* ordered Mg0.5Zn0.5Se0.75Te0.25 (Pm): vdW-DF formation energy -0.99 eV/atom